Calculations on Nb2Se9 (P-1) with r2SCAN+rVV10 (remark: without LO-TO splitting) yield a top optical phonon of 327 cm⁻¹.
With r2SCAN meta-GGA, we obtain for calcium arsenate (R-3m) (remark: has imaginary modes; without LO-TO splitting) a top optical phonon of 915 cm⁻¹.
With r2SCAN+U, we obtain for Cl5 Cs2 F1 U1 (Cm) (remark: has imaginary modes; without LO-TO splitting) a top optical phonon of 500 cm⁻¹.
Calculations on Co2 F6 Mg1 (R3) with r2SCAN+U (remark: without LO-TO splitting) yield a top optical phonon of 493 cm⁻¹.
Calculations on Cl1 Nd3 O8 Si2 (Pnma) with r2SCAN meta-GGA (remark: without LO-TO splitting) yield a top optical phonon of 1028 cm⁻¹.
Calculations on Ag2 F8 Ni1 Rh1 (P2/m) with r2SCAN+U (remark: without LO-TO splitting) yield a top optical phonon of 504 cm⁻¹.
With r2SCAN+rVV10, we obtain for Cl4 Na1 Sc1 (Pbcn) (remark: without LO-TO splitting) a top optical phonon of 383 cm⁻¹.
Calculations on CdInSbTe (R3m) with r2SCAN+rVV10 (remark: without LO-TO splitting) yield a top optical phonon of 182 cm⁻¹.
With r2SCAN meta-GGA, we obtain for K1 Lu1 O2 (R-3m) (remark: without LO-TO splitting) a top optical phonon of 503 cm⁻¹.
With r2SCAN+U, we obtain for La2CoHfO6 (P21/c) (remark: without LO-TO splitting) a top optical phonon of 692 cm⁻¹.
With r2SCAN meta-GGA, we obtain for Ca2 F6 Mg1 (P42/mnm) (remark: without LO-TO splitting) a top optical phonon of 520 cm⁻¹.
With r2SCAN meta-GGA, we obtain for O5 Pd2 Y2 (P42/m) (remark: without LO-TO splitting) a top optical phonon of 619 cm⁻¹.
With r2SCAN+rVV10, we obtain for Ag1 Rb1 Se4 (P212121) (remark: without LO-TO splitting) a top optical phonon of 249 cm⁻¹.
Calculations on LiBrO4·3H2O (P63mc) with r2SCAN+rVV10 (remark: without LO-TO splitting) yield a top optical phonon of 3682 cm⁻¹.
Calculations on F1 Se1 (P1) with r2SCAN+rVV10 (remark: has imaginary modes; without LO-TO splitting) yield a top optical phonon of 644 cm⁻¹.
With r2SCAN meta-GGA, we obtain for Cr4 Mn1 S8 Zn1 (F-43m) (remark: without LO-TO splitting) a top optical phonon of 385 cm⁻¹.